formula & symmetry & case & expt. & method & remark & result \\
\hline
ZnO & P3m1 & +3.6% biaxial strain in the (0001) plane, other dimensions held & unstrained ZnO (P63mc): electron mass 0.24 m_e (298 K) & BLYP & - & mean electron effective mass 0.13 electron masses \\
Ge2 Ru1 & I4/mcm & - & - & r2SCAN+SOC & - & volume 15.5 Å³ per atom \\
Al2 C1 Mo3 & P4_132 & -1.5% biaxial strain in the (110) plane & - & r²SCAN & - & volume 13.2 Å³ per atom \\
ordered Mo0.5W0.5ZrS4 & P3m1 & - & - & rVV10 & - & density of states within about 0.4 eV of the Fermi level 0.245 states/eV per atom \\
Br4 Cs2 F2 Ti1 & C2/m & - & - & PET-MAD-S 1.6 (machine-learned potential) & - & formation energy -2.44 eV per atom \\
Ga1 Li1 Y1 & C2/m & - & - & HSE12s+SOC & - & volume 21.0 Å³ per atom \\
Ni1 O6 Pt1 Sr3 & R-3c & - & - & r²SCAN & doubtful: it includes the strain energy of another functional's geometry & formation energy -2.17 eV per atom \\
Al2PAs & Pmn21 & +2.4% uniaxial strain along [010] & - & GW (G0W0 from HSE06) & - & computed smallest direct gap 2.575 eV \\